Al$_4$GaInSbAs$_5$ in Cm / DFT-PBEsol / mean electron effective mass 0.06 m_e
Ge$_2$SeTe in R3m / DFT-r2SCAN / mean electron effective mass 0.24 m_e